LiAgO [Cmmm] by DFT (r2SCAN) (remark: doubtful: the cell and its end members may not have kept one structure) => ΔE_mix vs. P42/mnm Li2O and P42/mnm Ag2O -24.76 meV per atom
MnRh2Al3 [P4/mmm], +3% biaxial strain in the (110) plane by DFT (PBEsol) (remark: without LO-TO splitting) => highest Γ-point phonon frequency 388 cm^-1
PbTi2SnO6 [R3m] by hybrid DFT (HSE06) (remark: doubtful: the cells may differ in a second way, such as a distortion that only some of them made, so their differences needn't come from the stated change; without LO-TO splitting) => highest Γ-point phonon frequency 826 cm^-1
Mo2CoP [Amm2] by DFT (PBEsol) (remark: without LO-TO splitting) => highest Γ-point phonon frequency 471 cm^-1